DFT results

Within DFT (r2SCAN), SiO2: α-quartz with 1 B and 2 N added, and 1 O and 1 Si removed, structure 080148 is found to have an energy relative to the starting structure of -1.69 eV.

HfO2: polar orthorhombic HfO2 with 1 N, 1 Zr and 1 H added, and 1 Hf and 1 O removed, structure 6cf0b5 was studied in PBEsol, where its energy relative to the starting structure equals -0.31 eV.

MgO: MgO with 2 B and 1 H added, and 3 Mg removed, in charge state −2, structure 787ac0 was studied in PBEsol, where its energy relative to the starting structure equals -3.59 eV.

Within PBEsol, InP: InP with 2 N added, and 2 In and 1 P removed, structure d3e2cf is found to have an energy relative to the starting structure of -0.48 eV.

MoS2: monolayer MoS2 with 1 Cl, 1 N and 1 H added, and 1 S removed, structure d38a99 was studied in PBEsol, where its energy relative to the starting structure equals -1.36 eV.

Within DFT (r2SCAN), Si: the Si(001) surface with 2 F added, structure 9bbb54 is found to have an energy relative to the starting structure of -0.49 eV.

TiN: the TiN(001) surface with 2 Cl and 1 H added, and 1 Ti removed, structure 73894f was studied in PBEsol, where its energy relative to the starting structure equals -0.03 eV.

Within PBEsol, WSe2: monolayer WSe2 with 3 Si added and 2 Se removed, structure d7ee4d is found to have an energy relative to the starting structure of -0.53 eV.

Within PBEsol, Ru: the Ru(0001) surface with 1 C and 3 O added, structure 8cd973 is found to have an energy relative to the starting structure of -0.39 eV.

SiC: 4H-SiC with 4 C and 1 H added, structure 6e0325 was studied in PBEsol, where its energy relative to the starting structure equals -6.79 eV.

GaSb: GaSb with 2 Si added, and 1 Ga and 2 Sb removed, in charge state −2, structure 3c06ac was studied in PBEsol, where its energy relative to the starting structure equals -0.36 eV.

Within PBEsol, InAs: InAs with 4 As added, in charge state +1, structure 089711 is found to have an energy relative to the starting structure of -0.71 eV.

GaAs: GaAs with 1 As, 1 Zn and 1 H added, and 2 Ga removed, in charge state −2, structure 7b99cc was studied in PBEsol, where its energy relative to the starting structure equals -2.61 eV.

Within DFT (r2SCAN), GaN: GaN with 4 H added, structure e535f4 is found to have an energy relative to the starting structure of -1.88 eV.

Within PBEsol, Al2O3: α-Al2O3 with 1 Hf added, and 1 Al and 2 O removed, in charge state +1, structure 85e2d2 is found to have an energy relative to the starting structure of -0.15 eV.

AlN: AlN with 1 C, 2 Sc and 1 H added, and 2 Al and 1 N removed, in charge state +1, structure 0302db was studied in PBEsol, where its energy relative to the starting structure equals -0.86 eV.

Within PBEsol, ZrO2: monoclinic ZrO2 with 1 C added and 3 O removed, in charge state −1, structure ccbadf is found to have an energy relative to the starting structure of -0.32 eV.

Within PBEsol, Cu: the Cu(111) surface with 1 F and 2 S added, structure 806e8f is found to have an energy relative to the starting structure of 0.74 eV.

WS2: monolayer WS2 with 1 O and 2 H added, and 2 W removed, structure 4e6fdf was studied in PBEsol, where its energy relative to the starting structure equals -1.69 eV.

Within PBEsol, InSe: monolayer InSe with 2 O added and 1 Se removed, structure 4deeea is found to have an energy relative to the starting structure of 0.22 eV.